Calculated properties

PtY₂Se [Cmcm]; r²SCAN; elastic constant (C11) 137 GPa; elastic constant (C12) 47.4 GPa; elastic constant (C13) 81.7 GPa; elastic constant (C22) 139 GPa; elastic constant (C23) 80.8 GPa; elastic constant (C33) 114 GPa
C₄H₈N₁₀O₆ [P-1]; r2SCAN+rVV10; nearest neighbours (H–N) 1.02 Å; nearest neighbours (O–N) 1.22 Å; nearest neighbours (C–N) 1.31 Å; nearest neighbours (N–N) 1.32 Å
GeO₂ [I-42d]; r²SCAN; mean Bader charge (Ge) 2.54 e; mean Bader charge (O) -1.27 e
C18H20Li2O12 [P-1]; r2SCAN + SOC; valence spin splitting 0.00 meV; valence spin splitting coefficient α 0.00 eV Å; conduction spin splitting 0.00 meV; conduction spin splitting coefficient α 0.00 eV Å
Ni2HfSe3 [P21/m]; r2SCAN+rVV10; states at the Fermi level 0.52 per eV per atom
C8H6N2S6 [P21/c]; r2SCAN+rVV10; energy above hull 220 meV/atom; cohesive energy 4.65 eV/atom; density 1.84 g/cm³
VNiPd2As2 [Pmc21]; r²SCAN; plasma frequency 1.63 eV; rms Fermi velocity 2.01 ×10⁵ m/s; resistivity times mean free path 39.9 ×10⁻¹⁶ Ω m²; lowest plasma frequency 1.39 eV; highest plasma frequency 1.74 eV; resistivity times mean free path along best axis 35.5 ×10⁻¹⁶ Ω m²
Bi₉Ti₈ [P4/nmm]; r²SCAN; formation energy -0.23 eV/atom
Ga₄Cu₃IrCa₂ [P-4m2]; r²SCAN; field gradient Vzz (Ca) 0.38 ×10²¹ V/m²; field gradient's asymmetry (Ca) 0.79; quadrupole coupling size (Ca) 0.374 MHz; highest NQR line (Ca) 0.075 MHz
PaBaCsS₄ [I4mm]; r2SCAN+rVV10; electrons per atom (filled shells, Cs 5p) 6.0; band centre from the valence band top (filled shells, Cs 5p) -7.22 eV; electrons per atom (filled shells, Ba 5p) 6.0; band centre from the valence band top (filled shells, Ba 5p) -12.73 eV; electrons per atom (filled shells, Pa 6d) 2.9; electrons per atom (filled shells, Pa 5f) 1.7
BeTl₂SiTe₄ [I-42m]; r2SCAN+rVV10; energy above hull 10 meV/atom; cohesive energy 3.23 eV/atom; density 6.79 g/cm³; formation energy with spin-orbit coupling -0.264 eV/atom
Sr2ZnAl2 [C2/m]; r²SCAN; formation energy -0.23 eV/atom
Rb₄As₃ [Cmcm]; r2SCAN+rVV10; electron mass (along a) 0.47 m_e; electron mass (along c) 1.8 m_e; electron mass (along b) 41 m_e
NiY₆Te₂ [P-62m]; r2SCAN+rVV10; formation energy -0.80 eV/atom
C14H16N6NiO4S2 [P-1]; r2SCAN+rVV10; electron effective mass 4.10 m_e
RhZrSi [P2₁/m]; r²SCAN; electrons per atom (filled shells, Zr 4d) 3.1; band centre from the Fermi level (filled shells, Zr 4d) -2.37 eV; electrons per atom (filled shells, Rh 4d) 8.3; band centre from the Fermi level (filled shells, Rh 4d) -2.97 eV; electrons per atom (filled shells, Si 3p) 2.9; band centre from the Fermi level (filled shells, Si 3p) -3.40 eV